| formula | symmetry | case | method | remark | result |
|---|---|---|---|---|---|
| rock salt-type GaN:Er (41.7% of cations) | - | fully relaxed, single Ga28Er20N48 SQS | LDA | not checked against measurements | lattice constant a 4.519 Å |
| reaction CH3C(CH2)C(CH2)(CH3)O* → dmbd* + O* on Ru(0001) | - | dmbd: 2,3-dimethylbutadiene | harmonic transition-state theory on rev-vdW-DF2 | this method missed its lab check on barriers | log10 of the rate constant of the forward reaction in s⁻¹ at 200 °C 8.8; log10 of the rate constant of the forward reaction in s⁻¹ at 300 °C 9.6; log10 of the rate constant of the forward reaction in s⁻¹ at 400 °C 10.1; log10 of the backward rate constant in site⁻¹ s⁻¹ at 300 °C and unit coverages -2.7 |
| isolated neutral Y–W diatomic system | - | most stable electronic state found, E = 0 for the dissociated atoms | scalar-relativistic CCSD(T) | not checked against measurements; lacks spin-orbit coupling, which matters here | interatomic potential at 1.1 Å 138.6 eV; interatomic potential at 1.2 Å 86.86 eV; interatomic potential at 1.3 Å 54.21 eV; interatomic potential at 1.4 Å 33.06 eV; interatomic potential at 1.5 Å 19.55 eV; interatomic potential at 1.6 Å 11.01 eV |
| aqueous SiF3-SnH3 + HF2⁻ reaction (Si–Sn cleavage, SiGeSn cluster model) | - | explicit solvation by 3 further H2O, 1 mol dm⁻³ etchant, by an associative mechanism | ωB97M-V/SMD//B3LYP-D4 | this method missed its lab check; no saddle was found, so a constrained structure stands in for it | electronic energy of the first saddle point (Si–F bond formation) measured from the separated reactants -25.8 kJ/mol |
| the aqueous cleavage of the Sn-O bond of Sn(OH)3-OSn(OH)3 (a cluster model of SnO2) by HF2⁻ | - | 1 further explicit water, etchant at 1 mol/L, a path on which the metal first binds the new group | LC-ωPBE-D3(BJ)/SMD//B3LYP-D4 | this method missed its lab check; includes the metal's uptake of water; the metal may hold too few waters; with so few waters the separated reactants lie too high, so the etchant seems too reactive; forms with a further bridge, which can be much lower, were left out | Gibbs free energy of the third intermediate (bond intact, new non-water ligand on the metal) relative to the separated reactants at 25 °C -112.1 kJ/mol; G(TS4) − G(separated reactants) for Sn-O cleavage at 25 °C -66.8 kJ/mol; Gibbs free energy change from the separated reactants to the product complex at 25 °C -70.1 kJ/mol |
| one K atom on free-standing monolayer 1H-TaS2 with one S vacancy in the upper face | - | - | rev-vdW-DF2 | not checked against measurements | through-layer migration barrier for an atom landing on the upper face, relative to its landing site 6.54 eV; energy barrier for penetration through the sheet from below, measured from the landing site 6.57 eV |
| D022 Al3Hf(112) with 7.8 O atoms per nm², deposited at random and annealed | - | configurational average (2 samples), supercell area A = 116 Å² | PBEsol + Boltzmann transport | the same calculation in r2SCAN missed its lab check on pure metals | complement of the specularity parameter, 1 - p (0 for specular scattering) 0.925; ⟨Δρ·d⟩ per surface, average over current directions, thick film 24.44 μΩ cm nm; one surface's contribution to (ρ − ρ_0)d in a thick film with current along [11-1] 29.52 μΩ cm nm; one surface's contribution to (ρ − ρ_0)d in a thick film with current along [1-10] 19.36 μΩ cm nm |
| hydrogenated amorphous carbon (a-C:H) with 36% H (modelled as C96H54) | - | one triplet O2 molecule | PBE0-D3(BJ) on r2SCAN+rVV10 geometries | not checked against measurements; the glass is a bond-switching model; the search can miss sites where the gas takes an electron or reacts; in some cells a lower path may be missing, or another electronic state may be lower, or the top is approximate, as no saddle converged | energy barrier for permeation from the gas phase to the highest saddle point on the most favourable path through the glass, median across 5 simulation cells 1.54 eV; diffusion energy barrier ΔE_diff (top of the easiest pathway through the glass, with the lowest-energy site as zero), median value for 5 cells 1.35 eV |
| gaseous Ga2(C6H9F3NO)2(Me)4 (C6H9F3NO has SMILES CC(C)(C)N=C([O-])C(F)(F)F) | - | from the crystal with space group P21/c, 2 formula units per primitive cell, hypothetical packing copied from the Al analogue, an ordered model of a disordered crystal | rev-vdW-DF2 | - | electric dipole moment 1.09 D; average gallium–nitrogen bond length 2.190 Å; average gallium–oxygen bond length 2.267 Å; average gallium–carbon bond length 1.958 Å |
| ligand substitution [Hg(H2O)6]²⁺ + SO4²⁻ ⇄ [Hg(SO4)(H2O)5]⁰ + H2O in aqueous medium | - | ligand, in any protonation state: sulfate | PBE0-D3(BJ)/SMD//B3LYP-D4 with no outer waters | the same calculation in ωB97M-V/SMD missed its lab check; the method's mean absolute error on like measurements is 8.8 log units | log10 of the association constant at 25 °C 11.4 |
| amorphous phase of InGaZnO4 (270 K/ps quench) | - | Zn atom (bonded to 4 O; 2.58 Å from the defect) at interstitial H (charge -1; as a hydroxyl; nearest metals Ga at 2.5 Å, Zn at 2.6 Å, Zn at 2.7 Å, In at 2.7 Å and Zn at 2.8 Å) | LAK on r2SCAN geometries | such values missed their lab check; a learned potential made the glass; it may ionize in a larger cell; metals trap two of the electrons, and in HSE06 such forms are almost never as stable as charge +1; includes a lasting rearrangement of the glass | ⁶⁷Zn quadrupolar coupling constant C_Q -22.7 MHz |
| AlMe2Cl adsorbed on bare θ-TaN(0001), ending in Ta | - | molecularly adsorbed at 1.12 per nm² | rev-vdW-DF2 | the surface is metastable, as it has a lower form; at best metastable, as a reacted form is lower in r2SCAN+rVV10 | min. d(Al–Ta), adsorbate Al to surface Ta 2.74 Å |
| thermal ALD of Rh on Rh(111) from Rh(Me-amd)(CO)2, then O2 | - | doses: 10 Pa for 2 s then 100 Pa for 10 s, with 5 s purges, Me-amd: N,N'-dimethylacetamidinate | a mean-field microkinetic model on r2SCAN+rVV10//rev-vdW-DF2 (worse than guessing on published processes) | this model missed its lab check; the model has no sink for the precursor's carbon, so any that stays limits growth; the slab's lower magnetic state isn't used; no growth of Rh, with solid C favoured; that may be false, as this functional puts deposition too far uphill | net Rh deposition per ALD cycle at 100 °C 0.00 atoms/nm²; net Rh deposition per ALD cycle at 200 °C 0.00 atoms/nm² |
| H segregant at the Ti-terminated Mo(110)/TiN(111) coincidence interface | - | one solute atom per 0.98 nm², with TiN strained 0.2% and -2.7% to fit a 14:13 surface-cell match at 0.8° rotation | GGA-PBEsol | the same calculation in r2SCAN missed its lab check; an idealized interface, with no sites tried inside the TiN | Rice-Wang change in cleavage work per impurity atom (negative when embrittling), impurity left on the TiN side of the cleaved interface -0.84 eV |
| gas-phase reaction TaCl → Ta + Cl | - | - | CCSD(T)//PBE0-D3(BJ) | spin-orbit coupling is treated only roughly; a ground state's spin is unsure; a large T1 diagnostic; the program warned about an electronic state | bond dissociation enthalpy at 298 K 380.6 kJ/mol |
| amorphous HfO2 with 6.7 OH/nm² | - | methanesulfonic acid adsorbed, 1.19 nm² supercell, gas pressure 10 Pa | transition-state theory on r2SCAN+rVV10 | not checked against measurements; one patch of a glass that a learned potential made | log10 of the equilibrium fractional coverage of the molecular (non-dissociated) precursor state at 250 °C, ignoring its reactions -2.4 |
| one Nb atom on free-standing graphene with a four-atom hole (one C and its three neighbours) whose 6 rim atoms each carry one H | - | - | HSE06+rVV10 on r2SCAN+rVV10 geometries | not checked against measurements; leaving the opening costs more; a lower state that displaces an atom of the sheet isn't counted | energy barrier for passing through the monolayer from its lowest-energy site 0.27 eV |
| 3C-silicon carbide | F-43m, #216 | nickel-on-silicon substitution, overall spin moment 1 μB when the defect charge is +1, 2 μB when it is 0 | HISS | such values missed their lab check | full width at half maximum of the emission band at 0 K for electron capture at charge +1 0.36 eV |
| non-crystalline Ga-Zn oxide of metal composition Ga:Zn = 1:5 | - | O atom (bonded to 4 Zn at 1.92 to 2.15 Å), defect-free, melt-quenched sample 1 | r2SCAN with semicore states | such values missed their lab check; a learned potential made the glass | C_Q(¹⁷O) 2.85 MHz |
| gaseous Ti(OiPr)2 | - | name: diisopropoxotitanium | ωB97X-D3(BJ) | - | center–ligand internuclear distance R(Ti–O) 1.820 Å; ∠O–Ti–O 165 degrees |
| InMe3 adsorbed on bare rutile TiO2(110) | - | coverage 0.87 per nm², intact | r2SCAN+rVV10 | at best metastable, as a reacted form is lower in r2SCAN+rVV10 | Bader charge on the adsorbate (net, positive for electron loss) 0.04 e; vacuum-level change caused by the adsorbate -0.01 eV |
| TiO2 in the rutile structure with Hf occupying 1 of the Ti sites in 8 formula units | - | C2/m film in (110) orientation, epitaxial strain η = 0%, ideal rutile axes labeled so that a ≤ b | PBEsol on r2SCAN+rVV10 geometries | not checked against measurements; for one orientation of the dopants | mean Born effective charge Z*_aa of Ti 6.01 e; mean Born charge of titanium in the b direction 6.01 e; average Born effective charge of Ti along the c axis 7.38 e; mean Born effective charge Z*_aa of Hf 5.88 e; mean Born charge of hafnium in the b direction 5.88 e; average Born effective charge of Hf along the c axis 7.05 e |
| amorphous Ta2O5 with 4.7 OH/nm² | - | reaction O-H* + MoCl5 → O-MoCl4* + HCl at a full inhibitor layer of aniline (bound by aniline + OH* → C6H6N* + H2O; 3.9 per nm²), less one molecule per cell,, lateral cell area: 1.27 nm² | r2SCAN+rVV10 | one patch of a glass that a learned potential made; the slab has a lower form | reacting H···Cl separation at the transition state 1.37 Å; reacting Mo···O separation at the transition state 2.26 Å; reacting O···H separation at the transition state 1.52 Å; reacting Mo···Cl separation at the transition state 2.66 Å |
| solid Al(iPr-guan)2Cl | - | crystal of discrete molecules packed in P21/c, 4 f.u. in the primitive cell | rev-vdW-DF2 | - | volumetric mass density 1.173 g/cm^3; lattice repeat distance along the unique axis 9.510 Å |
| NH2/H-terminated AlN(10-10) (one NH2 on each surface Al, one H on each surface N) | - | band of the wag of NH2 bonded to Al and Hf (mixed with the twist of NH2 bonded to Al and Hf; 2 modes per cell) at the reacting site after the step N-H* + Hf(NEtMe)4 → N-Hf(NEtMe)3* + HNEtMe, lateral cell size 0.9 nm² | GGA-PBEsol | not checked against measurements; the product may have lower forms; rough, from few k-points | IR band intensity per simulation cell (sum over both field directions parallel to the surface) 520 km/mol |
| reaction Co(CO)3(NO)(g) + 2 SiH3CH3(g) → CoSi2(s) + HCN(g) + 4 CO(g) + 11/2 H2(g) | - | - | ωB97M-V with measured sublimation enthalpies and rev-vdW-DF2's formation energy of the solid | this method missed its lab check | ΔH_r at 298 K -0.56 eV |
| second transition state in the aqueous cleavage of the Si-Si bond of Si(OH)3-SiH3 (a cluster model of silicon) by NH3 | - | 3 further explicit waters, etchant at 1 mol/L, associative path; at this point: Si-Si breaks | B3LYP-D4/C-PCM | - | d(Si–Si) for the bond to the leaving group 3.272 Å; magnitude of the imaginary wavenumber 100 cm-1 |
| p(2×2)-O/Ir(111) (0.25 ML, fcc hollow) | - | S atom (bonded to 2 O, and to O of the surface) of intact adsorbed SO2, adsorbate coverage of 0.98 per nm² | r2SCAN on r2SCAN+rVV10 geometries | a bond of the surface opens | initial-state Bader charge of S (no core hole) 2.56 e; Bader charge on core-ionised S, counting the hole's positive charge 1.90 e; number of electrons gained by the adsorbate on core-hole formation from Bader analysis, which overestimates the charge transfer 0.97 |
| amorphous In-Ga-Zn oxide (In:Ga:Zn = 3:1:2) | - | In atom (bonded to 6 O; 3.95 Å from the defect) at an O vacancy holding one H (charge +1; as H on metal; the missing O was bonded to 2 In, 1 Ga and 1 Zn; nearest metals In at 2.0 Å, In at 2.2 Å, Ga at 2.3 Å, Zn at 2.9 Å and Ga at 3.3 Å) | r²SCAN | not checked against measurements; a learned potential made the glass; without the cell's charged background, about 0.2 eV higher per unit of positive charge; with the core hole its sign may differ | initial-state In 1s core-level shift (CLS) from the mean In binding energy in the defect-free film 0.09 eV; In 1s binding energy shift in the initial-state approximation, relative to the same atom without the defect 0.03 eV |
| La- and Ta-codoped o-HfO2 (Pca2₁), La at 6.25% and Ta at 6.25% of the cation sublattice | - | (001) film, 0% epitaxial strain, one Hf28La2Ta2O64 SQS supercell | r2SCAN+rVV10 | - | mean Bader net atomic charge on lanthanum 2.15 e; mean Bader net atomic charge on hafnium 2.73 e; mean Bader net atomic charge on tantalum 3.03 e; mean Bader net atomic charge on oxygen -1.36 e |
| non-crystalline In-Ga oxide of metal composition In:Ga = 3:1 | - | Ga atom (bonded to 4 O at 1.84 to 1.93 Å), defect-free, melt-quenched sample 4 | HSE06 on r2SCAN geometries | such values missed their lab check; a learned potential made the glass; the sign means little, as η is near 1 | ⁷¹Ga quadrupolar coupling constant C_Q -13.8 MHz |
| Sc-doped polar orthorhombic Hf0.5Zr0.5O2 (Pca2₁) with Sc on 6.25% of cation sites and charge-compensating vacancies on 1.56% of O sites | - | film orientation (111), biaxial strain +2%, alloy model: one Hf15Zr15Sc2O63 SQS, domain state: single, tensor axes: 1 = long axis, 3 = P direction from the fluorite reference | r2SCAN+rVV10 | not checked against measurements | second-order elastic constant C11 311 GPa; second-order elastic constant C22 377 GPa; second-order elastic constant C33 381 GPa; second-order elastic constant C23 117 GPa; second-order elastic constant C13 85 GPa; second-order elastic constant C12 113 GPa |